Task: estimate the rev-vdW-DF2 result for the CF3/W(110) adsorption system (remark: some starts fell apart, so it may be short-lived).
Answer: nearest-neighbour F_ads–W_surf distance 2.39 Å, nearest-neighbour C_ads–W_surf distance 2.22 Å and d_max(F-C) within the adsorbate 1.46 Å

Task: estimate the vdW-DF2 result for HF adsorbate on the W-terminated face of bare WC(0001) (not dissociated, surface concentration 1.14E14 cm-2).
Answer: shortest interfacial F-W bond, adsorbate F to substrate W 2.57 Å

Q: What does r2SCAN+rVV10 give for atomic F adsorbed on bare tetragonal W2N(001), of the β-Mo2N type (θ = 0.68 nm⁻²) (remark: the clean slab may have lower forms; the surface is metastable, as it has a lower form; a bond of the surface opens)?
A: The shortest interfacial F-W bond, adsorbate F to substrate W is 1.93 Å.